First-principles data

Task: estimate the derived from AMSET without the carriers' screening of phonons (r²SCAN's bands fitted to HSE06's, with spin-orbit coupling), and from the phonons' Boltzmann equation (r²SCAN+rVV10) result for Cd<sub>3</sub>Se<sub>2</sub>S (space group Cc, monoclinic).
Answer: p-type zT_max at 300 K using the computed κ<sub>lat</sub> 0.0315

Task: estimate the derived from AMSET without the carriers' screening of phonons (r²SCAN's bands fitted to HSE06's, with spin-orbit coupling), and from the phonons' Boltzmann equation (r²SCAN+U) result for ilmenite-type CuVO<sub>3</sub> (space group R-3, rhombohedral).
Answer: p-type zT_max at 300 K using the computed κ<sub>lat</sub> 0.0861

Q: What does derived from AMSET without the carriers' screening of phonons (r²SCAN's bands fitted to HSE06's, with spin-orbit coupling), and from the phonons' Boltzmann equation (r²SCAN+rVV10) give for zinc-blende CdS (space group F-43m) (temperature: 300, bands: hse06, carriers: holes, doping: 19)?
A: The p-type zT_max at 300 K using the computed κ<sub>lat</sub> is 0.0201.

Task: estimate the derived from AMSET without the carriers' screening of phonons (r²SCAN's bands fitted to HSE06's, with spin-orbit coupling), and from the phonons' Boltzmann equation (r²SCAN) result for Ta2Pd3Se8 (space group Pbam).
Answer: p-type zT_max at 300 K using the computed κ<sub>lat</sub> 0.0356

Task: estimate the derived from AMSET without the carriers' screening of phonons (r²SCAN's bands fitted to HSE06's, with spin-orbit coupling), and from the phonons' Boltzmann equation (r²SCAN+rVV10) result for clinopyroxene MgGeO3 (space group C2/c).
Answer: p-type zT_max at 300 K using the computed κ<sub>lat</sub> 0.0048

Task: estimate the derived from AMSET without the carriers' screening of phonons (r²SCAN's bands fitted to HSE06's, with spin-orbit coupling), and from the phonons' Boltzmann equation (r²SCAN+rVV10) result for AgMg<sub>2</sub>AlTe<sub>4</sub> (space group I-42m, tetragonal).
Answer: p-type zT_max at 300 K using the computed κ<sub>lat</sub> 0.065

Q: What does derived from AMSET without the carriers' screening of phonons (r²SCAN's bands fitted to HSE06's, with spin-orbit coupling), and from the phonons' Boltzmann equation (r²SCAN+rVV10) give for MgSc<sub>2</sub>Te<sub>4</sub> (space group Fd-3m, cubic)?
A: The p-type zT_max at 300 K using the computed κ<sub>lat</sub> is 0.0484.

Task: estimate the derived from AMSET without the carriers' screening of phonons (r²SCAN's bands fitted to HSE06's, with spin-orbit coupling), and from the phonons' Boltzmann equation (r²SCAN+U) result for BaCu<sub>2</sub>O<sub>2</sub> (space group I4<sub>1</sub>/amd, tetragonal).
Answer: p-type zT_max at 300 K using the computed κ<sub>lat</sub> 0.0127